First-principles data

We ran r²SCAN+U on Li7UO6 in R3 and found that its S_vib at 50 K is 8 J/(mol K).
We ran DFT-r2SCAN on hexagonal Pt6AgAuB2 in P6/mmm and found that its magnitude of CQ(Au) is 75.7 MHz, its frequency of the uppermost Au NQR line is 37.9 MHz, its boron electric field gradient (Vzz) is -0.30 ×10²¹ V/m², its magnitude of CQ(B) is 0.297 MHz and its frequency of the uppermost B NQR line is 0.149 MHz.
When the 193Ir Mössbauer spectrum of hexagonal Sc2Ru3Ir in P63/mmc is calculated with DFT-r2SCAN, the iridium quadrupole splitting Δ is -2.47 mm/s, the iridium electric field gradient (Vzz) is -16.0 ×10²¹ V/m² and the Ir-site field-gradient asymmetry parameter is 0.00.
When 1L PbI2 on an Au(111) electrode is calculated with r²SCAN+rVV10 with HSE06 band edges (remark: this method failed a lab check: a barrier's change between two contacts, against spectra), the electron Schottky barrier is 0.144 eV.